First-principles data

PuKRb₂F₆ (C2/m) | r2SCAN shifted to the HSE06 gap | direct-transition absorption onset at α = 1 × 10⁴ cm⁻¹: 5.68 eV | calculated offset of the absorption onset above the band gap: 2.28 eV | direct-transition absorption onset at α = 10 × 10⁴ cm⁻¹: 5.95 eV | 589 nm absorption coefficient due to k-conserving transitions: 0.00 per μm | theoretical maximum power conversion efficiency of a 0.5 μm thick solar cell from direct absorption: 0.0 %
AgSbP₂O₈ (P-3) | r2SCAN shifted to the HSE06 gap | direct-transition absorption onset at α = 1 × 10⁴ cm⁻¹: 4.81 eV | calculated offset of the absorption onset above the band gap: 0.66 eV | direct-transition absorption onset at α = 10 × 10⁴ cm⁻¹: 5.21 eV | 589 nm absorption coefficient due to k-conserving transitions: 0.00 per μm | theoretical maximum power conversion efficiency of a 0.5 μm thick solar cell from direct absorption: 0.0 %
C₁₅H₁₀BrClO₂S (P-1) | r2SCAN+rVV10 shifted to the HSE06 gap | direct-transition absorption onset at α = 1 × 10⁴ cm⁻¹: 4.38 eV | calculated offset of the absorption onset above the band gap: 0.05 eV | direct-transition absorption onset at α = 10 × 10⁴ cm⁻¹: 4.41 eV | 589 nm absorption coefficient due to k-conserving transitions: 0.00 per μm | theoretical maximum power conversion efficiency of a 0.5 μm thick solar cell from direct absorption: 0.0 %
WMnCa₂O₆ (R3) | r2SCAN+U shifted to the HSE06 gap | direct-transition absorption onset at α = 1 × 10⁴ cm⁻¹: 3.34 eV | calculated offset of the absorption onset above the band gap: 0.05 eV | direct-transition absorption onset at α = 10 × 10⁴ cm⁻¹: 3.44 eV | 589 nm absorption coefficient due to k-conserving transitions: 0.00 per μm | theoretical maximum power conversion efficiency of a 0.5 μm thick solar cell from direct absorption: 2.0 %